* amorphous Ga-Zn oxide (Ga:Zn = 1:5), Zn atom (bonded to 4 O; 2.77 Å from the defect) at an O vacancy (charge +2; the missing O was bonded to 1 Ga and 2 Zn; nearest metals Ga at 2.4 Å, Zn at 2.7 Å, Zn at 2.7 Å, Zn at 2.7 Å and Zn at 2.8 Å): r²SCAN (remark: such values missed their lab check; a learned potential made the glass; the sign means little, as η is near 1) nuclear quadrupole coupling constant C_Q of ⁶⁷Zn 29.1 MHz, quadrupole asymmetry parameter η 0.98
* amorphous In-Zn mixed oxide with a molar In-to-Zn ratio of 1:2, Zn atom (bonded to 4 O; to 5 O without the defect; 3.75 Å from the defect) at an O vacancy holding one H (charge -1; as H on metal; the missing O was bonded to 2 In and 2 Zn; nearest metals Zn at 1.9 Å, In at 2.1 Å, In at 2.3 Å, Zn at 2.7 Å and Zn at 3.2 Å): HSE06 on r2SCAN geometries (remark: such values missed their lab check; a learned potential made the glass; it may ionize in a larger cell; metals trap two of the electrons, and in HSE06 such forms are almost never as stable as charge +1) nuclear quadrupole coupling constant C_Q of ⁶⁷Zn 23.2 MHz